DFT (LDA) run on Al₃AgCu₂O₆ (space group C2/m) finished: effective mass of electrons = 0.68 m_e